DFT results

With r2SCAN+rVV10, we obtain for the etch step (*Si)2SiF2 + H(g) → (*Si)SiHF2 + *Si• (H• breaking the Si-Si back bond; once the site has reacted with 1 F2) on Si(100)-(2×1):F with one F on each dimer atom (surface area of 1.18 nm² per cell) a Si-H distance of the newly formed bond in the product of 1.48 Å.